Calculated properties

[r2SCAN] (010)-oriented Al1 As3 B1 Ga1 surface in Cm, 9.4 Å thick film: calculated minimum direct band gap = 1.208 eV
[HSE06] (001)-oriented Bi1 Sc3 Te2 surface in Immm, 6.2 Å thick film: calculated band gap = 0.0 eV
[LDA] ordered Hf0.5Ti0.5Si0.5Ge0.5O4 in Imm2 (remark: doubtful: it includes the strain energy of another functional's geometry): enthalpy of formation = -3.0 eV per atom
[PBEsol] Fe2 Mn1 Ni1 in P-6m2, neutral antisite Fe on the Ni sublattice, cell size N_atoms = 36 (remark: doubtful): density of states within about 0.4 eV of the Fermi energy = 1.241 states/eV per atom, electron spin polarization in an energy window around EF = -8.72 %, highest spin moment of any atom = 2.184 μB
[HSE12s] (100)-oriented tetragonal CsSrCl3 surface, 7.8 Å thick film (remark: doubtful: it includes the strain energy of another functional's geometry): γ_surf = 0.2 J/m²
[optB88-vdW] Ca3Sn in P63/mmc, (0001) surface, 5.6 Å film (remark: doubtful: it includes the strain energy of another functional's geometry): γ_surf = 0.7 J/m²
[HISS] (10-11)-oriented Ba1 Mg2 O8 P2 surface in P-3, 8.0 Å thick film: electron affinity (EA) = 1.3 eV
[r2SCAN] Lu2 S2 Te1 in Immm: hole effective mass (harmonic mean over directions) = 0.332 m_0
[r2SCAN] Ba2 Cu1 O3 in Immm, Ti-for-Ba substitution, on 1 of 10 sublattice sites (remark: doubtful: two programs disagree under PBEsol): density of states within about 0.4 eV of the Fermi energy = 0.109 states/eV per atom, total magnetic moment per cell = 1 μB, highest spin moment of any atom = 0.535 μB
[r2SCAN] (010)-oriented C1 N3 Nb2 Ti2 surface in C2/m, 4.6 Å thick film: work function = 3.5 eV
[r2SCAN+rVV10] (10-10)-oriented Cl6 Li1 Ti1 Tl2 surface in R-3, 6.0 Å thick film (remark: doubtful: it includes the strain energy of another functional's geometry): γ_surf = 0.3 J/m²
[r2SCAN] Cu3 Ga9 In2 La6 Zn10 in P2, dopants on nearby sites: lattice parameter along the a axis = 6.109 Å, length of lattice vector b = 10.62 Å, c-axis lattice parameter = 9.648 Å, minimum distance between the two indium atoms = 3.845 Å